First-principles data

r²SCAN on r²SCAN+rVV10 geometries predicts that an O atom (in C5H7CuO2; bonded to C and Cu, and to W of the surface) of the adsorbed product of the step Cu(acac)2 → Cu(acac)* + acac* on bare W(110) surface (surface coverage 0.88 nm⁻²) (remark: the product may have lower forms) has an initial-state Bader charge of O (no core hole) of -1.11 e, a QTAIM charge of O in the presence of the core hole, including the hole's charge of -0.74 e and an extra electrons in the adsorbate's Bader volumes with the core hole relative to the ground state (overestimate of charge transfer) of 0.75. r2SCAN meta-GGA predicts that an O atom (bonded to 1 In and 2 Ga; to 2 In and 1 Ga without the defect; 1.63 Å from the defect) at an O vacancy with one H 3.4 Å away (charge +1; as H on metal; the missing O was bonded to 1 In and 3 Ga; the metals nearest to the vacant site are Ga at 1.8 Å, Ga at 2.0 Å, Ga at 2.2 Å, In at 2.7 Å and Ga at 3.3 Å) in amorphous indium-gallium oxide (1:2 In:Ga) (remark: such values missed their lab check; a learned potential made the glass) has a ¹⁷O quadrupole coupling C_Q (eQV_zz/h) of 3.51 MHz and a η (EFG) of 0.50.